crystal  case  method  remark  stable defect charge state q from VBM to CBM of Si [e]
N dangling bond (backed by two Si) with added H near the interface of nitrided SiO2 on Si(001)  2.0 Å from interface 2 on the amorphous SiO2 side  r2SCAN  one site in one model; shallow levels aren't counted; a lower structure may be missing  0.00